Calculated properties

Crystal  Symmetry  System  Method  Remark  Total magnetic moment per cell [μB]  Maximum atom-resolved spin moment [μB]
YFBr2  -  Te dopant on a Br site (Te_Br) in a sheet, 1/18 substitution  LDA  -  1  0.875
Mg2Cd3Te5  Cm  Sb substituting for Cd (site 1 of 3), 1 in 9  GGA-PBEsol  -  0.998  0.253
chalcopyrite ZnSiAs2  -  Nb dopant on a Zn site (Nb_Zn), Nb doping level: 10%  N12  -  1  0.549
Sc4Al3N7  #8  neutral Sc vacancy (V_Sc) (site 1 of 4), 42-atom supercell  LDA  doubtful  0.456  0.059
MgO  -  Nb dopant on a Mg site (Nb_Mg), Nb doping level: 3.7%  GGA-PBEsol  -  3  1.586
ordered Hf0.5Zr0.5S2  #15  neutral Zr vacancy (V_Zr), 36-atom supercell  optPBE-vdW  doubtful: the moment doesn't fit the electron count, so bands are partly filled on this k-mesh  0.629  0.172
Rb3CrH6  Fm-3m  neutral Cr vacancy, 40-atom cell  r²SCAN  doubtful: the moment doesn't fit the electron count, so bands are partly filled on this k-mesh  9.25  2.153
Ca4AuAgN2  Pm  neutral Ag vacancy, 32-atom cell  HSE  doubtful  0.500  0.013
Li2CrCl4  C2/c  K substituting for Li (6-fold site), 1 in 8  GGA-PBEsol  not the ground state  16  3.497
argutite (GeO2)  -  Ir dopant on a Ge site (Ir_Ge), 1/16 substitution  HLE16  -  0.999  0.627
hexagonal La2O3  P-3m1  Si substituting for O (6-fold site), 1 in 18  DD-RSH-CAM  -  2  0.512
MgCu2P2O8  #1  As dopant on a P site (As_P) (site 2 of 2), 1/8 substitution  BEEF-vdW  -  0.001  0.609